compound, symmetry, method, result
C4H10CuN12, #14, DFT-HSE06, max. abs. magnetic moment per Cu atom (within atomic spheres) 0.71 μ_B
BaFe2(SeO3)4, P2/c, DFT-HSE06, max. abs. magnetic moment per Fe atom (within atomic spheres) 4.07 μ_B
KPbCoBr5, #15, DFT-HSE06, max. abs. magnetic moment per Co atom (within atomic spheres) 2.62 μ_B
AlMoO4, Cmmm, DFT-HSE06, max. abs. magnetic moment per Mo atom (within atomic spheres) 0.48 μ_B
Mn2GeI6, #162, DFT-HSE06, max. abs. magnetic moment per Mn atom (within atomic spheres) 4.63 μ_B
AgMn4O8, I4/m, DFT-HSE06, max. abs. magnetic moment per Mn atom (within atomic spheres) 2.92 μ_B
La2FeO5, #62, DFT-HSE06, max. abs. magnetic moment per Fe atom (within atomic spheres) 3.20 μ_B; max. abs. magnetic moment per O atom (within atomic spheres) 0.22 μ_B
K6O3Cl, #11, DFT-HSE06, max. abs. magnetic moment per O atom (within atomic spheres) 0.49 μ_B
Rb3TlOs2O8, #164, DFT-HSE06, max. abs. magnetic moment per Os atom (within atomic spheres) 0.69 μ_B; max. abs. magnetic moment per O atom (within atomic spheres) 0.17 μ_B
Co6(P3O10)(P2O7)2, #11, DFT-HSE06, max. abs. magnetic moment per Co atom (within atomic spheres) 2.84 μ_B
Ba4AgI5, #71, DFT-HSE06, max. abs. magnetic moment per Ag atom (within atomic spheres) 0.15 μ_B; max. abs. magnetic moment per Ba atom (within atomic spheres) 0.12 μ_B
NaUO2(CO3), Pmn21, DFT-HSE06, max. abs. magnetic moment per U atom (within atomic spheres) 0.74 μ_B